First-principles data

[r2SCAN+rVV10] Li2BaGeTe4 (space group #121): barium 5p occupation number per atom = 6.0, Ba 5p-band center vs. VBM (occupied states) = -13.20 eV, germanium 4s occupation number per atom = 1.4, Ge 4s-band center vs. VBM (occupied states) = -9.26 eV, germanium 4p occupation number per atom = 2.5, tellurium 5s occupation number per atom = 1.8
[r2SCAN] Sr4ZnSn8 (space group #25): zinc 3d occupation number per atom = 10, occupied Zn 3d band center relative to the Fermi level = -7.73 eV, tin 5s occupation number per atom = 1.6, occupied Sn 5s band center relative to the Fermi level = -6.98 eV, tin 5p occupation number per atom = 3.1, occupied Sn 5p band center relative to the Fermi level = -2.05 eV